DFT results

a-Si:H with 10 at.% H (H12Si108 model), one NH3 molecule, at one cell's bottleneck, centred 1.01 Å from the nearest atom of the undisturbed glass, closest contact N to Si 1.89 Å
functional: r2SCAN+rVV10
remark: a learned potential made the glass; bonds of the glass change; for the intact gas, which may also react with the glass; the gas only turns or shifts at the saddle; the barrier is only a lower bound for its path; a lower path may be missing; the top is approximate, as no saddle converged
hop length d over the migration barrier: 0.3 Å
maximum net displacement of a glass atom in the jump over the barrier: 2.0 Å
single-hop migration barrier from the shallower site (coarser settings): 0.44 eV
saddle-point energy of that single hop relative to its lower-energy endpoint (lower-precision settings): 1.24 eV

low-density amorphous SiO2, one He atom, at one cell's bottleneck, in a ring of 9 Si and 9 O atoms, centred 2.86 Å from the nearest atom of the undisturbed glass, closest contact He to O 2.88 Å
functional: r2SCAN+rVV10
remark: the glass is a bond-switching model
hop length d over the migration barrier: 3.5 Å
maximum net displacement of a glass atom in the jump over the barrier: 0.0 Å
single-hop migration barrier from the shallower site (coarser settings): 0.01 eV
saddle-point energy of that single hop relative to its lower-energy endpoint (lower-precision settings): 0.03 eV

organosilicate glass (SiCOH) with CH3/Si = 2/3 (Si27C18O45H54 model), one triplet O2 molecule, at one cell's bottleneck, centred 1.9 Å from the nearest atom of the undisturbed glass, closest contact O to H 2.31 Å
functional: r2SCAN+rVV10
remark: the glass is a bond-switching model; the search can miss sites where the gas takes an electron or reacts; the gas only turns or shifts at the saddle; the top is approximate, as no saddle converged
hop length d over the migration barrier: 0.4 Å
maximum net displacement of a glass atom in the jump over the barrier: 0.5 Å
single-hop migration barrier from the shallower site (coarser settings): 0.18 eV
saddle-point energy of that single hop relative to its lower-energy endpoint (lower-precision settings): 0.21 eV

amorphous AlN, one Ne atom, at one cell's bottleneck, in a ring of 4 Al and 4 N atoms, centred 1.68 Å from the nearest atom of the undisturbed glass, closest contact Ne to Al 2.04 Å
functional: r2SCAN+rVV10
remark: a learned potential made the glass; bonds of the glass change
hop length d over the migration barrier: 3.5 Å
maximum net displacement of a glass atom in the jump over the barrier: 0.5 Å
single-hop migration barrier from the shallower site (coarser settings): 1.08 eV
saddle-point energy of that single hop relative to its lower-energy endpoint (lower-precision settings): 2.07 eV

carbon-doped oxide (SiCOH) with one CH3 per Si (amorphous Si22C22O33H66 model), one H2O molecule, at one cell's bottleneck, centred 1.62 Å from the nearest atom of the undisturbed glass, closest contact H to O 1.94 Å
functional: r2SCAN+rVV10
remark: the glass is a bond-switching model
hop length d over the migration barrier: 4.5 Å
maximum net displacement of a glass atom in the jump over the barrier: 0.8 Å
single-hop migration barrier from the shallower site (coarser settings): 0.02 eV
saddle-point energy of that single hop relative to its lower-energy endpoint (lower-precision settings): 0.43 eV

amorphous SiC:H dielectric whose H atomic fraction is 42% (represented by Si40C44H60), one Ar atom, at one cell's bottleneck, centred 0.98 Å from the nearest atom of the undisturbed glass, closest contact Ar to H 2.23 Å
functional: r2SCAN+rVV10
remark: the glass is a bond-switching model; the top is approximate, as no saddle converged
hop length d over the migration barrier: 6.7 Å
maximum net displacement of a glass atom in the jump over the barrier: 0.6 Å
single-hop migration barrier from the shallower site (coarser settings): 1.43 eV
saddle-point energy of that single hop relative to its lower-energy endpoint (lower-precision settings): 2.51 eV

a-Si3N4, one Kr atom, at one cell's bottleneck, in a ring of 5 Si and 5 N atoms, centred 1.85 Å from the nearest atom of the undisturbed glass, closest contact Kr to Si 2.23 Å
functional: r2SCAN+rVV10
remark: a learned potential made the glass; bonds of the glass change; a lower path may be missing
hop length d over the migration barrier: 2.4 Å
maximum net displacement of a glass atom in the jump over the barrier: 1.2 Å
single-hop migration barrier from the shallower site (coarser settings): 0.56 eV
saddle-point energy of that single hop relative to its lower-energy endpoint (lower-precision settings): 3.35 eV

H-containing amorphous SiOCN (11 at.% H, simulated as Si40O40N18C10H14), one triplet O2 molecule, at one cell's bottleneck, in a ring of 7 Si, 2 N and 5 O atoms, centred 1.73 Å from the nearest atom of the undisturbed glass, closest contact O to O 2.37 Å
functional: r2SCAN+rVV10
remark: the glass is a bond-switching model; the search can miss sites where the gas takes an electron or reacts
hop length d over the migration barrier: 7.0 Å
maximum net displacement of a glass atom in the jump over the barrier: 0.1 Å
single-hop migration barrier from the shallower site (coarser settings): 1.86 eV
saddle-point energy of that single hop relative to its lower-energy endpoint (lower-precision settings): 1.87 eV

carbon-doped oxide (SiCOH) with one CH3 for every three Si (amorphous Si30C10O55H30 model), one H2O molecule, at one cell's bottleneck, centred 1.86 Å from the nearest atom of the undisturbed glass, closest contact H to O 1.91 Å
functional: r2SCAN+rVV10
remark: the glass is a bond-switching model
hop length d over the migration barrier: 3.0 Å
maximum net displacement of a glass atom in the jump over the barrier: 0.5 Å
single-hop migration barrier from the shallower site (coarser settings): 0.19 eV
saddle-point energy of that single hop relative to its lower-energy endpoint (lower-precision settings): 0.20 eV

organosilicate glass (SiCOH) with 25% of its bridges as Si-CH2-Si (Si32C16O48H32 model), one HF molecule, at one cell's bottleneck, in a ring of 9 Si, 3 C and 6 O atoms, centred 1.52 Å from the nearest atom of the undisturbed glass, closest contact F to H 2.17 Å
functional: r2SCAN+rVV10
remark: the glass is a bond-switching model
hop length d over the migration barrier: 1.5 Å
maximum net displacement of a glass atom in the jump over the barrier: 0.8 Å
single-hop migration barrier from the shallower site (coarser settings): 0.16 eV
saddle-point energy of that single hop relative to its lower-energy endpoint (lower-precision settings): 0.29 eV

Si42C10O64 model of amorphous silicon oxycarbide containing 9 at.% carbon and no hydrogen, one Cl2 molecule, at one cell's bottleneck, in a ring of 7 Si and 7 O atoms, centred 2.24 Å from the nearest atom of the undisturbed glass, closest contact Cl to O 2.63 Å
functional: r2SCAN+rVV10
remark: the glass is a bond-switching model; for the intact gas, which may also react with the glass
hop length d over the migration barrier: 7.1 Å
maximum net displacement of a glass atom in the jump over the barrier: 0.3 Å
single-hop migration barrier from the shallower site (coarser settings): 1.05 eV
saddle-point energy of that single hop relative to its lower-energy endpoint (lower-precision settings): 2.45 eV

a-ZrO2, one Kr atom, at one cell's bottleneck, in a ring of 5 Zr and 5 O atoms, centred 1.12 Å from the nearest atom of the undisturbed glass, closest contact Kr to O 2.48 Å
functional: r2SCAN+rVV10
remark: a learned potential made the glass; bonds of the glass change; one of the path's saddles is unconfirmed, so the barrier may be too low; a lower path may be missing
hop length d over the migration barrier: 5.4 Å
maximum net displacement of a glass atom in the jump over the barrier: 1.0 Å
single-hop migration barrier from the shallower site (coarser settings): 2.47 eV
saddle-point energy of that single hop relative to its lower-energy endpoint (lower-precision settings): 4.36 eV